DFT results

hydroxylated α-cristobalite SiO$_{2}$(101) (single silanols, 4.9 OH/nm²), band of the symmetric Mo-Cl stretch of Cl bonded to Mo (one mode per cell) at the reacting site before the step O-MoCl4* + H2S → O-MoCl3(SH)* + HCl (earlier: MoCl5 binds at O-H and loses Cl as HCl), cell covering 1.6 square nanometres / rev-vdW-DF2 / mean internuclear distance r of the bonds taking part in the stretch: 2.263 Å